Nb3GaC2 [P63/mmc], Pb substituting for Ga, 1 in 8
functional: DFT-r2SCAN
DOS within ~0.4 eV of E_F: 0.311 states/eV per atom

MgPb3TeS2Se [P1]
functional: DFT-r2SCAN
remark: doubtful: it includes the strain energy of another functional's geometry
ΔE_mix vs. Cm MgPb3S3Se and Cm MgPb3Te3Se: 37.38 meV atom⁻¹

V2MoCr intermetallic [P4/mmm, no. 123], (110) facet, t_film = 4.2 Å
functional: DFT-r2SCAN
surface energy γ: 2.97 J/m^2

LaY4P5 (lanthanum yttrium phosphide) [Immm, no. 71], (001) facet, t_film = 10.0 Å
functional: SevenNet-0 (machine-learned potential)
surface energy γ: 1.44 J/m^2

Rh4NiSi2 (rhodium nickel silicide) [R-3m, no. 166], Ge-on-Si substitution (Ge_Si), 1 of 8 replaced
functional: DFT-HSE06
DOS within ~0.4 eV of E_F: 0.510 states/eV per atom

La6Sn2Te3S [P-1, no. 2], neutral Sn-on-Te antisite (Sn_Te) (site 1 of 2), periodic cell with 36 atoms
functional: r²SCAN+rVV10
DOS within ~0.4 eV of E_F: 0.339 states/eV per atom

GaBAs2 [P3m1, no. 156]
functional: DFT-HSE06
average volume per atom: 18.0 Å³/atom

ScIrGa2 [Cmcm], (110) surface, 11.5 Å film
functional: DFT-HSE06
remark: doubtful: it includes the strain energy of another functional's geometry
surface energy γ: 1.88 J/m^2

Sn2Ge2SSe7 [Pm]
functional: DFT (LDA)
theoretical highest occupied to lowest unoccupied eigenvalue gap: 0.000 eV

TaNb2Mo3 intermetallic [Amm2, no. 38], (010) facet, t_film = 6.4 Å
functional: DFT-HSE06
work function: 3.63 eV

Hf2ZnC [P21/m]
functional: DFT-HSE06
DOS within ~0.4 eV of E_F: 0.323 states/eV per atom

InGaAsSb [Pmm2], neutral In-on-Ga antisite (site 3 of 3), 24-atom cell
functional: DFT-PBEsol
theoretical highest occupied to lowest unoccupied eigenvalue gap: 0.000 eV